Within PBEsol, MoCrAl (I4mm) is found to have a near-Fermi-level density of states (DOS, window half-width ≈ 0.2 eV) of 0.891 states/eV per atom and an average vF of 2.762 10⁵ m/s.
Within rev-vdW-DF2, the (001) facet of MnAs (Pnma) (6.0 Å film) is found to have a near-Fermi-level density of states (DOS, window half-width ≈ 0.2 eV) of 0.803 states/eV per atom, an electron spin polarization in an energy window around EF of -31.65 % and a maximum spin magnetic moment on a single atom of 2.752 μB.
Within r2SCAN+rVV10, NbMoS4 (Cm) is found to have a near-Fermi-level density of states (DOS, window half-width ≈ 0.2 eV) of 0.449 states/eV per atom.
A (010) film of IrNiSi2 (about 12 Å thick (on the ordered crystal's own axes), with Ru for the outermost Ir) was studied in PBE, where its near-Fermi-level density of states (DOS, window half-width ≈ 0.2 eV) equals 0.379 states/eV per atom.
Within PBEsol, a (001) thin film of NiS (about 14 Å thick, with O for the outermost S) is found to have a near-Fermi-level density of states (DOS, window half-width ≈ 0.2 eV) of 0.704 states/eV per atom, an electron spin polarization in an energy window around EF of -20.69 % and a maximum spin magnetic moment on a single atom of 1.127 μB.
Within LDA, a sheet of InSbTe3 (C2/m) (1 layer) (remark: doubtful) is found to have a near-Fermi-level density of states (DOS, window half-width ≈ 0.2 eV) of 0.078 states/eV per atom.
The (010) facet of MgIn2Sb (Cm) (4.1 Å film) was studied in PBE+D3(BJ), where its near-Fermi-level density of states (DOS, window half-width ≈ 0.2 eV) equals 0.500 states/eV per atom.
The (100) surface of TiVW2N2 (Imm2) (8.4 Å film) was studied in r2SCAN+rVV10, where its near-Fermi-level density of states (DOS, window half-width ≈ 0.2 eV) equals 0.620 states/eV per atom.